Calculated properties

Q: What does r²SCAN give for PtCu<sub>4</sub>Zn<sub>3</sub> [Pmma]?
A: The principal component of the electric field gradient at the platinum site is 5.04 ×10²¹ V/m² and the EFG asymmetry parameter η at the Pt site is 0.66.

Q: What does r2SCAN+rVV10 shifted to the HSE06 gap give for Cs<sub>2</sub>CuBr<sub>7</sub> [I4/mmm]?
A: The refractive index at 589 nm is 1.63.